We ran r2SCAN+rVV10 with HSE06 band edges on the Pnma palladium monosilicide (101)/C2/m zinc pyrovanadate (111) interface (remark: this method failed a lab check: a barrier's change between two metals on one substrate) and found that its barrier height ΦBn is 0.362 eV and its barrier height ΦBp is 3.09 eV. We ran r2SCAN+rVV10 with HSE06 band edges on Pm-3m Cu3Au(100) on Fd-3m MgIn2S4(100) (remark: this method failed a lab check: a barrier's change between two metals on one substrate) and found that its barrier height ΦBn is 0.388 eV and its barrier height ΦBp is 2.34 eV. We ran r2SCAN+rVV10 with HSE06 band edges on the Pm-3m YAg (100)/P4_32_12 zinc diphosphide (001) interface (remark: this method failed a lab check: a barrier's change between two metals on one substrate) and found that its barrier height ΦBn is 0.510 eV and its barrier height ΦBp is 1.61 eV. We ran r2SCAN+rVV10 with HSE06 band edges on the P6_3/mmc carbon (0001)/P4_2/n silver orthosilicate (101) interface (remark: this method failed a lab check: a barrier's change between two metals on one substrate) and found that its barrier height ΦBn is 0.904 eV and its barrier height ΦBp is 0.894 eV. When P21/c Co2Al9(001) on R-3m CuFeO2(01-12) is calculated with r2SCAN+rVV10 with HSE06 band edges (remark: this method failed a lab check: a barrier's change between two metals on one substrate), the barrier height ΦBn is 0.713 eV and the barrier height ΦBp is 1.00 eV. We ran r2SCAN+rVV10 with HSE06 band edges on the I4/m Ti5Te4 (110)/Fm-3m strontium oxide (100) interface (remark: this method failed a lab check: a barrier's change between two metals on one substrate) and found that its barrier height ΦBn is 1.15 eV and its barrier height ΦBp is 3.62 eV. When Zr on BP(001) is calculated with r2SCAN with HSE06 band edges (remark: this method failed a lab check: a barrier's change between two contacts on one III–V crystal; this method failed a lab check: a barrier's change between two nitrides or other such compounds on Si or Ge), the barrier height ΦBn is 0.843 eV and the barrier height ΦBp is 1.10 eV. We ran r2SCAN+rVV10 with HSE06 band edges on the Fm-3m copper (110)/I-42d cadmium tin phosphide (101) interface, fit 3 (remark: this method failed a lab check: a barrier's change between two metals on one substrate) and found that its barrier height ΦBn is 0.404 eV and its barrier height ΦBp is 0.795 eV. We ran r2SCAN+rVV10 with HSE06 band edges on the Fd-3m LaRu2 (111)/P6_3/mmc molybdenum ditelluride (0001) interface (remark: this method failed a lab check: a barrier's change between two metals on one substrate) and found that its barrier height ΦBn is 0.290 eV and its barrier height ΦBp is 0.918 eV. We ran r2SCAN+rVV10 with HSE06 band edges on the P4_2/mnm ruthenium dioxide (101)/Pbcm thallium fluoride (001) interface, fit 2 (remark: this method failed a lab check: a barrier's change between two metals on one substrate) and found that its barrier height ΦBn is 1.51 eV and its barrier height ΦBp is 1.98 eV. We ran r2SCAN+rVV10 with HSE06 band edges on the I4/mmm Gd2BiO2 (103)/R-3m RbDyS2 (10-14) interface (remark: this method failed a lab check: a barrier's change between two metals on one substrate; 4f levels left out) and found that its barrier height ΦBn is 0.377 eV and its barrier height ΦBp is 2.76 eV. When the Fm-3m aluminum (100)/Fdd2 TiP2S6 (100) interface is calculated with r2SCAN+rVV10 with HSE06 band edges (remark: this method failed a lab check: a barrier's change between two metals on one substrate), the barrier height ΦBn is 0.517 eV and the barrier height ΦBp is 1.81 eV. We ran r2SCAN with HSE06 band edges on HfSi2 on BP(001) (remark: this method failed a lab check: a barrier's change between two contacts on one III–V crystal; this method failed a lab check: a barrier's change between two nitrides or other such compounds on Si or Ge) and found that its barrier height ΦBn is 1.13 eV and its barrier height ΦBp is 0.813 eV. We ran r2SCAN+rVV10 with HSE06 band edges on the Fd-3m iron(II,III) oxide (100)/I-42d magnesium germanium arsenide (001) interface (remark: this method failed a lab check: a barrier's change between two metals on one substrate) and found that its barrier height ΦBn is 0.904 eV and its barrier height ΦBp is 0.609 eV. We ran r2SCAN+rVV10 with HSE06 band edges on the C2/m tantalum diarsenide (100)/I-42d zinc germanium phosphide (110) interface (remark: this method failed a lab check: a barrier's change between two metals on one substrate) and found that its barrier height ΦBn is 0.945 eV and its barrier height ΦBp is 0.923 eV. We ran r2SCAN+rVV10 with HSE06 band edges on the P6_3/mmc titanium (0001)/I4/mmm bismuth oxyselenide (103) interface (remark: this method failed a lab check: a barrier's change between two metals on one substrate) and found that its barrier height ΦBn is -0.322 eV and its barrier height ΦBp is 1.27 eV.